crystal; symmetry; system; functional; remark; electron effective mass [m_e]
trigonal yttria (Y2O3); #164; in the unit cell of La2O3; RPBE; doubtful; 0.81